Calculated properties

We ran PBE on a neutral selenium-site vacancy (site 2 of 4) in monoclinic AgFeGa₄Se₈ [C2, #5] (28-atom cell) (remark: doubtful) and found that its N(E) within ~0.4 eV of EF is 0.175 states/eV per atom.

We ran MACE-MPA-0+D3(BJ) (machine-learned potential) on monoclinic Li₈SrCaB₄O₁₂ [P2/m, #10] and found that its polycrystalline shear modulus in the Voigt-Reuss-Hill approximation is 33.37 GPa, its aggregate Young's modulus Y (VRH) is 88.01 GPa, its Γ-point frequency of the computational cell's topmost phonon branch is 1305 1/cm, its mixing energy relative to Li₄CaB₂O₆ and Li₄SrB₂O₆ in the Pnnm structure is 1.855 meV/atom, its Poisson's ratio (Voigt–Reuss–Hill average) is 0.319 and its vL (polycrystal) is 6.956 km/s.

When the orthorhombic FeCoNi₂(110) surface [Pmmm, #47] (8.0 Å film) is calculated with PBEsol, the total magnetic moment per atom is 1.44 μ_B/atom.

We ran PBEsol on an oxygen-for-nitrogen substitution (next to 1 Al and 3 Ga) in trigonal GaAlN₂ [P3m1, #156] (under +0.5% of biaxial strain in the (0001) plane, 12.5% O) and found that its unit cell dimension a is 3.162 Å, its c-axis lattice parameter is 5.155 Å, its doped-site bond distance d_avg, averaged over the 4 nearest neighbours is 1.981 Å and its lattice volume change on a per-atom basis is 1.414 %.

When a freestanding sheet of NbSSe is calculated with PBE (remark: doubtful), the work function Φ is 5.99 eV.

We ran PBEsol on monoclinic Y₂Hf₂O₇ [C2/m, #12] and found that its E_f is -3.60 eV per atom.

When a chlorine-for-sulfur substitution (site 3 of 4) in trigonal InGa₃S₄ [P3m1, #156] (1 in 16) is calculated with rev-vdW-DF2, the ΔE_sub is 0.44 eV.

When a neutral hafnium-site vacancy (site 3 of 3) in monoclinic Hf₃Ti₂NbN₆ [Pm, #6] (24-atom cell) is calculated with PBE, the mean outward relaxation of the nearest neighbours around the defect is 0.072 Å and the largest displacement magnitude among host-lattice atoms is 0.122 Å.